First-principles data

When CdHg₄Se₅ (P3m1) is calculated with HSE06, the computed least direct gap is 0.09 eV and the computed band gap with spin-orbit coupling is 0.00 eV.

When Ag₂ClF₂ (Fddd) is calculated with HSE06, the computed least direct gap is 0.96 eV.

When NaSc₃H₁₄P₈O₂₄ (P1̄) is calculated with HSE06, the computed least direct gap is 7.24 eV and the computed band gap with spin-orbit coupling is 7.24 eV.

We ran r2SCAN+U on RhNi₃Li₂O₈ (C2/m) and found that its computed least direct gap is 0.28 eV.

When SnAg₂NaCl₈ (P2/m) is calculated with HSE06, the computed least direct gap is 0.50 eV and the computed band gap with spin-orbit coupling is 0.37 eV.

We ran HSE06 on Li₄Ni₃FeP₄O₁₆ (Pm) and found that its computed least direct gap is 3.34 eV.

When ThCu₂Rb₂Se₄ (C2/m) is calculated with HSE06, the computed least direct gap is 1.60 eV, the computed band gap with spin-orbit coupling is 1.58 eV and the computed least direct gap with spin-orbit coupling is 1.58 eV.

When ZrCrKS₄ (Pm) is calculated with HSE06, the computed least direct gap is 1.98 eV.

We ran r²SCAN on RaCu2S2 (I4/mmm) and found that its computed least direct gap is 0.97 eV and its computed band gap with spin-orbit coupling is 0.96 eV.

We ran HSE06 on Bi₃YbSr₂Na₃ (Amm2) and found that its computed least direct gap is 0.70 eV, its computed band gap with spin-orbit coupling is 0.17 eV and its computed least direct gap with spin-orbit coupling is 0.17 eV.

When PdCs₂Sb₂ (Cmcm) is calculated with GW (G0W0 from r2SCAN), the computed least direct gap is 1.71 eV, the quasiparticle weight at valence top is 0.72, the quasiparticle weight at conduction bottom is 0.75, the computed band gap with spin-orbit coupling is 1.48 eV and the computed least direct gap with spin-orbit coupling is 1.69 eV.

We ran HSE06 on C₁₂H₁₀Na₂O₆P₂ (C2/c) and found that its computed least direct gap is 4.03 eV and its computed band gap with spin-orbit coupling is 4.01 eV.

We ran GW (G0W0 from r2SCAN) on magnesium orthovanadate (Mg₃V₂O₈) (Cmce) and found that its computed least direct gap is 5.87 eV, its quasiparticle weight at valence top is 0.75 and its quasiparticle weight at conduction bottom is 0.75. As measured, it has an optical gap of 3.85 eV (fundamental absorption boundary, optical absorption).

We ran HSE06 on TiCs₂S₃ (Cmcm) and found that its computed least direct gap is 2.23 eV and its computed band gap with spin-orbit coupling is 2.23 eV.

When CaSnO₂H₂Br₂ (P3m1) is calculated with HSE06, the computed least direct gap is 4.20 eV, the computed band gap with spin-orbit coupling is 3.15 eV and the computed least direct gap with spin-orbit coupling is 4.02 eV.

We ran HSE06 on VS₂Br₂ (P1̄) and found that its computed least direct gap is 2.58 eV.